compound & space group & system & functional & remark & result \\
\hline
isolated Rh adatom at the A-type step (square microfacet) of Hf(0001) & - & - & transition-state theory on PBEsol & the same calculation in r2SCAN+rVV10 missed its lab check on barriers; the prefactor is assumed, and may be tenfold off & step-edge exchange rate per path for adatom descent at 25 °C 5.4 s⁻¹; step-edge exchange rate per path for adatom descent at 100 °C 1300 s⁻¹; step-edge exchange rate per path for adatom descent at 250 °C 620000 s⁻¹; step-edge exchange rate per path for adatom descent at 400 °C 1.9e+07 s⁻¹ \\
ditungsten nitride (W₂N) & No. 141 & interstitial Co diffusion & RPBE on r²SCAN geometries & not checked against measurements; the host's order may not be its lowest; a lower, disordered structure isn't counted & activation energy for migration in three dimensions 1.98 eV; transition-state solution energy of Co, highest saddle, vs. elemental bulk Co 5.06 eV \\
diamond cubic silicon & - & pair made of substitutional Zn and the Co interstitial (Zn_Si–Coᵢ), charge -1, spin 1, about C3v symmetry, nucleus: Si with 4 Si at 2.35 to 2.36 Å, 4.6 Å from the atom with the most spin, mean of 3 alike & HSE & the isotropic part lacks core polarization & Fermi-contact hyperfine coupling a for silicon-29 -4.66 MHz; ²⁹Si anisotropic hyperfine parameter b (with A∥ = a + 2b) -0.53 MHz \\
As vacancy near the HfO₂/In-terminated InAs(001) interface & - & 8.1 Å into the InAs from interface 1, the upper cation-terminated (001) face of InAs against HfO2, at a site bonded to 4 In & HSE & one site in one model; this method missed its lab check & isotropic 115In hyperfine parameter at the most spin-polarized atom in charge state 0 2474.4 MHz \\
HZO (HfZrO₄) & No. 7 & Rh on the Hf site (Rh_Hf), polar orthorhombic phase, Hf and Zr in alternate (001) planes, charge -2, spin 1/2, about C1 symmetry & DD-PBE0 on HSE06 geometries & - & integrated spin density summed over all Hf sites 0.00 electrons; integrated spin density summed over all O sites 0.17 electrons; integrated spin density summed over all Rh sites 0.83 electrons; integrated spin density summed over all Zr sites 0.01 electrons \\
AlN(101̄0) with 1 ML of OH on Al and 1 ML of H on N (1 ML = one per top-layer atom of that element) & - & W atom (bonded to 6 F, and to O of the surface) of intact adsorbed WF6, coverage 1.08 per nm² & PBEsol ΔSCF on r²SCAN+rVV10 geometries & not checked against measurements; the surface is metastable, as it has a lower form; partly dissociated, with a bond stretched by over 18%; at best metastable, as a reacted form is lower; a bond of the surface opens; less sure, as electrons probably drifted into a level that the hole pulls down; less sure for a transition metal in a compound & W 4f7/2 binding energy shift relative to W bonded to 6 F in gas-phase WF₆ -3.48 eV \\
substitutional Ga at the Si site 5.4 Å below the Sc-terminated ScSi(010) surface & - & axes c < a < b & RPBE on rescaled rev-vdW-DF2 geometries & the same calculation in rev-vdW-DF2 missed its lab check on pure metals & energy change on replacing one silicon atom with gallium drawn from gaseous GaH₃ less 3/2 H₂, the removed atom going to solid silicon -0.76 eV \\
Ge(100)(2×1) with two F atoms per dimer (one on each Ge) & - & etch step (*Ge)2(*GeF)GeF + F2(g) → (*Ge)(*GeF)GeF2 + *GeF (F2 breaking the Ge-Ge back bond), 1.28 nm² cell & HSE06-D3(BJ)//r²SCAN+rVV10 & not checked against measurements & adsorption energy E_ads before reaction (negative = exothermic) -0.04 eV; relative energy of the product (separated reactants = 0) -5.47 eV \\
α-cristobalite SiO2(101) with 4.9 single silanols per nm² & - & band of the Si-O stretch of OH bonded to Si (mixed with the motion of the slab's own bonds; 3 modes per cell) at the reacting site after the step O-H* + HfI4 → O-HfI3* + HI, 1.6 nm² cell & r²SCAN+rVV10 & such values missed their lab check in r2SCAN+rVV10; the product may have lower forms & harmonic vibrational frequency (intensity-weighted average) 971 cm^-1; harmonic wavenumber after deuteration (H → D) 949 cm^-1 \\
zinc blende gallium(III) phosphide & - & pair made of N on the P site and a vacant P site (N_P–Vac_P), charge +1, atom: P with 4 Ga at 2.34 to 2.40 Å, 3.8 Å from the defect & HSE06 ΔSCF on r²SCAN geometries & such values missed their lab check, which had only other elements; one k-point can split like atoms by about 0.3 eV & P 2p core-level shift (CLS) referenced to the ideal bulk crystal 0.49 eV \\
monoclinic HfO2 & P21/c & Ca on Hf's site, charge -1, spin 1/2, about C1 symmetry, nucleus: Hf with 7 O at 2.05 to 2.24 Å, 3.84 Å from the atom with the most spin & DD-PBE0 on HSE06 geometries & this charge is never the stable one; the isotropic part lacks core polarization & A_iso(¹⁷⁷Hf) -2.72 MHz; dipolar ¹⁷⁷Hf hyperfine coupling constant T (A∥ = a_iso + 2T) -0.04 MHz \\
zinc-blende GaAs & F-43m & Mg on Ga's site next to O on As's site, charge 0, atom: Mg with 1 O at 2.00 Å and 3 As at 2.60 to 2.64 Å, part of the defect & PBEsol ΔSCF on r²SCAN geometries & such values missed their lab check, which had only other elements; one k-point can split like atoms by about 0.3 eV; the frozen core may make Mg's shifts 10 to 20% too large & ΔEB(Mg 2p) relative to Mg_Ga (q = -1) 1.00 eV \\